{"formula": "Cu", "sg": "Fm-3m, cubic", "case": "atomic S_ads on the (111) face, S adsorbed at the close-packed B step (triangular microfacet) of unreconstructed stepped (332) with 11.7 Å wide terraces, coordinated to 1 edge, 1 terrace and 2 step-base Cu, one adsorbate every 7.6 Å along the step", "xc": "PBEsol", "remark": "not checked against measurements; on a coarse k-mesh; may be a saddle", "energy relative to the most stable step site [eV]": 0.42}
{"formula": "Ru", "sg": "P63/mmc, hexagonal", "case": "atomic H_ads on the (0001) face, unreconstructed vicinal (01-19) surface, close-packed A-type step (square microfacet), alternating A and B steps, average terrace width 10.5 Å, one H per 8.1 Å of step length, H at a step site bound to 2 step-edge and 2 step-foot Ru atoms", "xc": "PBEsol", "remark": "not checked against measurements; on a coarse k-mesh; may be a saddle", "energy relative to the most stable step site [eV]": 0.11}